When NbTiAl10 in P312, #149 is calculated with r²SCAN, the bulk resistivity at room temperature is 64.9 μΩ·cm.
When Ta2Pd in P4/nmm is calculated with GGA-PBEsol, the bulk resistivity at room temperature is 21.6 μΩ·cm.